First-principles data

Compound	System	Functional	Remark	Result
(001) surface of hydroxylated monoclinic HfO2, 7.6 bridging OH groups per nm², following adsorption of 3.8 HCl per nm²	reaction HCl(g) → HCl(surface, split or whole), 1.05 nm^2 surface supercell	rev-vdW-DF2//r²SCAN+rVV10	not checked against measurements	average reaction energy from zero to this coverage -1.34 eV; avg. reaction energy, initial coverage 1.9 nm⁻², final coverage as stated -1.20 eV
Br adsorbed on clean NiAl(110), coverage 8.7 nm⁻²	reaction HBr(g) → Br(surface) + 1/2 H2(g), 0.92 nm^2 surface supercell	rev-vdW-DF2//r²SCAN+rVV10	r2SCAN+rVV10 missed its lab check	average reaction energy from zero to this coverage -1.23 eV
otherwise bare In2O3(111) slab in the bixbyite structure carrying 5.1 adsorbed HCl per nm²	reaction HCl(g) → HCl(surface, split or whole), 1.78 nm^2 surface supercell	RPA@PBEsol//r²SCAN+rVV10	not checked against measurements; a rebuilt layer, which a real surface needn't reach	average reaction energy from zero to this coverage -1.54 eV
HCl/a-Al2O3 (coverage 2.7 nm⁻², clean starting surface)	reaction HCl(g) → HCl(surface, split or whole), 1.11 nm^2 surface supercell	HSE06//r²SCAN+rVV10	not checked against measurements; a rebuilt layer, which a real surface needn't reach; one patch of a glass that a learned potential made	average reaction energy from zero to this coverage -1.79 eV; avg. reaction energy, initial coverage 0.9 nm⁻², final coverage as stated -1.53 eV
O-precovered Mo(110) (θ_O = 0.5 ML, 2×1, threefold hollows) after Cl adsorption to a coverage of 14.3 nm⁻²	reaction Cl(g) → Cl(surface), 1.12 nm^2 surface supercell	RPBE//r²SCAN+rVV10	r2SCAN+rVV10 missed its lab check; a rebuilt layer, which a real surface needn't reach	average reaction energy from zero to this coverage -2.41 eV
Ru(0001), with a quarter layer of O in hcp hollows (2×2), after adsorbing 4.0 Cl per nm²	reaction 1/2 Cl2(g) → Cl(surface), 1.01 nm² cell	r²SCAN+rVV10	this method missed its lab check; a rebuilt layer, which a real surface needn't reach	average reaction energy from zero to this coverage -2.37 eV
hydroxylated bixbyite Y2O3(111), with 3.1 bridging OH per nm², after replacing 3.1 OH per nm² by Cl	reaction OH(surface) + HCl(g) → Cl(surface) + H2O(g), 1.94 nm^2 surface supercell	RPBE//r²SCAN+rVV10	not checked against measurements	average reaction energy from zero to this coverage -0.59 eV; avg. reaction energy, initial coverage 2.1 nm⁻², final coverage as stated -0.23 eV
monolayer MoS2, after replacing 8.6 S per nm² by O	reaction S(surface) + H2O(g) → O(surface) + H2S(g), 1.40 nm² cell	r²SCAN+rVV10	not checked against measurements	average reaction energy from zero to this coverage 1.34 eV; avg. reaction energy, initial coverage 5.7 nm⁻², final coverage as stated 1.52 eV